Calculated properties

Formula, System, Functional, Remark, Isotropic ²⁷Al hyperfine coupling a [MHz], Axial ²⁷Al hyperfine coupling b (A∥ = a + 2b) [MHz]
wurtzite aluminum nitride, "complex of Zn at the Al position and Zn at the Al position, charge 0, spin 1, about Cs symmetry, nucleus: Al with 4 N at 1.87 to 1.90 Å, 4.38 Å from the atom with the most spin, mean of 2 alike", DD-PBE0 on HSE06 geometries, sensitive to the k-mesh; the isotropic part lacks core polarization, -12.2, 0.56
corundum (alumina), "interstitial Au, charge 0, spin 1/2, about C1 symmetry, nucleus: Al with 5 O at 1.77 to 2.10 Å, 2.41 Å from the atom with the most spin", HSE06, this charge is never the stable one; the isotropic part lacks core polarization, 89.2, 5.38